DFT results

r2SCAN gives silicon impurity at the Σ5 (210)[001] symmetric tilt boundary in fcc aluminum (solute in place of Al, solute density per area 2.8 nm⁻²) a shortest Si-Al distance of 2.47 Å and an expansion normal to the boundary, relative to the clean one of -0.11 Å.